First-principles data

## Ru2WZn(110) slab [P4/mmm], 8.6 Å film
HSE06 results
DOS within ~0.2 eV of EF: 0.471 states/eV per atom

## PtS7Sn2TeV [Cm]
LAK results
calculated band-gap energy: 0.00 eV

## hexagonal niobium diboride, Er dopant on a Nb site (Er_Nb), 1 in 8
PBEsol results
DOS within ~0.4 eV of EF: 0.477 states/eV per atom
near-EF spin polarization: -40.27 %
total spin magnetic moment of the cell: 1.984 Bohr magnetons
maximum local spin moment: 2.425 Bohr magnetons

## BaGa4O7 [Pmn21], Zn dopant on a Ga site (Zn_Ga) (site 2 of 2), 1 in 16
r2SCAN results
lattice constant a: 13.09 Å
length of lattice vector b: 5.239 Å
lattice parameter c: 4.987 Å
mean distance between the dopant and its 4 nearest neighbours: 1.916 Å
volumetric strain based on volume per atom: -0.089 %